β-Si3N4 (P63/m, #176), substitutional hafnium on the silicon site paired with a vacant nitrogen site, charge 0, spin 1/2, on the N site with 3 Si at a mean 1.73 Å, about Cs symmetry, nucleus: N with 3 Si at 1.73 to 1.74 Å, 5.29 Å from the atom with the most spin, mean of 2 alike
functional: HSE06 hybrid DFT
¹⁴N HFC principal value A_ii (lowest in magnitude): 1.40 MHz
principal component of A(¹⁴N) with the second-largest magnitude: 1.43 MHz
A(¹⁴N) principal value (largest in magnitude): 1.91 MHz
core-polarization contribution to the ¹⁴N isotropic hyperfine coupling constant: -0.08 MHz